Formula & Space group & Case & experiment & Method & Remark & Surface formation energy [J/m²] \\
\hline
wurtzite BN & - & (11$\bar{2}$0) surface plane, film thickness 8.9 Å & - & DFT-PBEsol & - & 2.6 \\
α-PbO2-type GeO$_{2}$ & - & (001) surface plane, film thickness 9.6 Å & - & DFT-PBEsol & doubtful & 1.4 \\
rhombohedral Al$_{2}$NP & R3m, #160 & (11$\bar{2}$0) surface plane, film thickness 6.9 Å & - & PBE+D3 & doubtful: it includes the strain energy of another functional's geometry & 0.7 \\
B19 IrW & Pmma, #51 & (100) surface plane, film thickness 8.9 Å & - & DFT (r2SCAN) & - & 2.8 \\
bcc Fe & Im-3m & (001) surface, 4.2 Å film & Fe (δ, Im-3m): mean surface energy = 2.08 J/m² (polycrystal) & MEAM (force field) & - & 2.5 \\
monoclinic CoFeLi$_{2}$O$_{4}$ & C2/m, #12 & (010) surface plane, film thickness 5.6 Å & - & MACE-MPA-0 (machine-learned potential) & - & 1.3 \\
monoclinic GeHfSiTi & Pm, #6 & (010) surface plane, film thickness 16.5 Å & - & MACE-MPA-0 (machine-learned potential) & - & 1.7 \\
CdSnSb2 & R3m & (11-20) surface, 6.9 Å film & - & DFT (r2SCAN) & doubtful: it includes the strain energy of another functional's geometry & 0.4 \\
LiCl & P63mc & (10-10) surface, 13.6 Å film & - & PBE+D3(BJ) & doubtful: it includes the strain energy of another functional's geometry & 0.4 \\
tetragonal CoHfNiSi$_{2}$ & P4/nmm, #129 & (100) surface plane, film thickness 3.7 Å & - & DFT-PBEsol & - & 2.4 \\
tetragonal AgPd$_{3}$ & I4/mmm, #139 & (100) surface plane, film thickness 7.8 Å & - & DFT (r2SCAN) & - & 1.5 \\
β-Si3N4 & P63/m & (0001) surface, 4.4 Å film & Si3N4 (phase not stated): mean surface energy = 1.8 J/m² (clean powder surface) & MS2 & doubtful: it includes the strain energy of another functional's geometry & 3.1 \\